Calculated properties

| Compound | Case | Method | Ge 4p character of the added electron's orbital in the geometry-optimised anion [%] | Ge 4s character of the added electron's orbital in the geometry-optimised anion [%] | H 1s character of the added electron's orbital in the geometry-optimised anion [%] | C 2p character of the added electron's orbital in the geometry-optimised anion [%] | Root-mean-square orbital radius r_rms of the excess electron (relaxed anion) [Å] |
|---|---|---|---|---|---|---|---|
| gaseous GeH2(iBu) | name: dihydrido(isobutyl)germanium | ωB97M-V//ωB97X-D3(BJ) | 66 | 18 | 7 | 7 | 1.9 |